Computed values

With transition-state theory on r²SCAN+rVV10 with PBEsol's prefactor, we obtain for the Bi monomer at an A step (square microfacet) on Hf(0001) (remark: this method missed its lab check on barriers; the program warned about an electronic state; the slab's magnetism may be an artefact) a rate constant k(25 °C) per path for hops along the step's lower edge of 1.7e+08 s⁻¹, a rate constant k(100 °C) per path for hops along the step's lower edge of 9.8e+08 s⁻¹, a rate constant k(250 °C) per path for hops along the step's lower edge of 7.3e+09 s⁻¹ and a rate constant k(400 °C) per path for hops along the step's lower edge of 2.2e+10 s⁻¹.

Calculations on a Sn monomer at a close-packed step on V(110) with transition-state theory on PBEsol (remark: the same calculation in r2SCAN+rVV10 missed its lab check on barriers) yield a rate constant k(25 °C) per path for hops along the step's lower edge of 7.6e+07 s⁻¹, a rate constant k(100 °C) per path for hops along the step's lower edge of 5.8e+08 s⁻¹, a rate constant k(250 °C) per path for hops along the step's lower edge of 5.9e+09 s⁻¹ and a rate constant k(400 °C) per path for hops along the step's lower edge of 2.1e+10 s⁻¹.

Calculations on the Mg monomer at an A step (square microfacet) on Zn(0001) with transition-state theory on r²SCAN+rVV10 (remark: this method missed its lab check on barriers) yield a rate constant k(25 °C) per path for hops along the step's lower edge of 6e+10 s⁻¹ and a rate constant k(100 °C) per path for hops along the step's lower edge of 1.3e+11 s⁻¹.

With transition-state theory on PBEsol with r²SCAN+rVV10's prefactor, we obtain for a single Hf adatom at an A step (with a square microfacet) of Ag(111) (remark: the same calculation in r2SCAN+rVV10 missed its lab check on barriers; the adatom is metastable, as it's lower once it enters or rearranges the surface) a rate constant k(25 °C) per path for hops along the step's lower edge of 83000 s⁻¹, a rate constant k(100 °C) per path for hops along the step's lower edge of 2.6e+06 s⁻¹, a rate constant k(250 °C) per path for hops along the step's lower edge of 1.3e+08 s⁻¹ and a rate constant k(400 °C) per path for hops along the step's lower edge of 1.2e+09 s⁻¹.

With transition-state theory on r²SCAN+rVV10 with PBEsol's prefactor, we obtain for one adsorbed gold atom at a step with a triangular microfacet (B type) on the (111) surface of rhodium (remark: this method missed its lab check on barriers; the slab's magnetism may be an artefact) a rate constant k(25 °C) per path for hops along the step's lower edge of 960 s⁻¹, a rate constant k(100 °C) per path for hops along the step's lower edge of 69000 s⁻¹, a rate constant k(250 °C) per path for hops along the step's lower edge of 8.9e+06 s⁻¹ and a rate constant k(400 °C) per path for hops along the step's lower edge of 1.3e+08 s⁻¹.

Calculations on an In monomer at a close-packed step on Al(100) with transition-state theory on PBEsol with r²SCAN+rVV10's prefactor (remark: the same calculation in r2SCAN+rVV10 missed its lab check on barriers; only a scale, as the barrier is under 3 kT) yield a rate constant k(400 °C) per path for hops along the step's lower edge of 1.4e+11 s⁻¹.

With transition-state theory on RPBE with PBEsol's prefactor, we obtain for one adsorbed indium atom at a step with a triangular microfacet (B type) on the (111) surface of palladium (remark: the same calculation in r2SCAN+rVV10 missed its lab check on barriers; the slab's magnetism may be an artefact) a rate constant k(25 °C) per path for hops along the step's lower edge of 2.8e+07 s⁻¹, a rate constant k(100 °C) per path for hops along the step's lower edge of 2.6e+08 s⁻¹, a rate constant k(250 °C) per path for hops along the step's lower edge of 3.3e+09 s⁻¹ and a rate constant k(400 °C) per path for hops along the step's lower edge of 1.3e+10 s⁻¹.

Calculations on one adsorbed indium atom at a step with a triangular microfacet (B type) on the (111) surface of copper with transition-state theory on PBEsol with r²SCAN+rVV10's prefactor (remark: the same calculation in r2SCAN+rVV10 missed its lab check on barriers) yield a rate constant k(25 °C) per path for hops along the step's lower edge of 1.2e+08 s⁻¹, a rate constant k(100 °C) per path for hops along the step's lower edge of 8.2e+08 s⁻¹, a rate constant k(250 °C) per path for hops along the step's lower edge of 7.3e+09 s⁻¹ and a rate constant k(400 °C) per path for hops along the step's lower edge of 2.4e+10 s⁻¹.

With transition-state theory on PBEsol with r²SCAN+rVV10's prefactor, we obtain for an Al monomer at a close-packed step on Au(100) (remark: the same calculation in r2SCAN+rVV10 missed its lab check on barriers) a rate constant k(25 °C) per path for hops along the step's lower edge of 25 s⁻¹, a rate constant k(100 °C) per path for hops along the step's lower edge of 5000 s⁻¹, a rate constant k(250 °C) per path for hops along the step's lower edge of 2.1e+06 s⁻¹ and a rate constant k(400 °C) per path for hops along the step's lower edge of 5.9e+07 s⁻¹.

Calculations on a single Co adatom at a close-packed step of Pt(100) with transition-state theory on RPBE with r²SCAN+rVV10's prefactor (remark: the same calculation in r2SCAN+rVV10 missed its lab check on barriers) yield a rate constant k(25 °C) per path for hops along the step's lower edge of 12 s⁻¹, a rate constant k(100 °C) per path for hops along the step's lower edge of 2700 s⁻¹, a rate constant k(250 °C) per path for hops along the step's lower edge of 1.3e+06 s⁻¹ and a rate constant k(400 °C) per path for hops along the step's lower edge of 4e+07 s⁻¹.

With transition-state theory on r²SCAN+rVV10, we obtain for one adsorbed titanium atom at a step with a triangular microfacet (B type) on the (0001) surface of osmium (remark: this method missed its lab check on barriers) a rate constant k(25 °C) per path for hops along the step's lower edge of 1.1e+06 s⁻¹, a rate constant k(100 °C) per path for hops along the step's lower edge of 2.2e+07 s⁻¹, a rate constant k(250 °C) per path for hops along the step's lower edge of 6.2e+08 s⁻¹ and a rate constant k(400 °C) per path for hops along the step's lower edge of 4e+09 s⁻¹.